When Sc2CrAuC (space group P4/mmm) (at 4 GPa) is calculated with mBEEF, the net moment is 0.5 μB/atom.
We ran r²SCAN on AlNiCrTi (space group #216) (under uniaxial strain of -2.4% in the [001] direction) and found that its net moment is 1.2 μB/atom.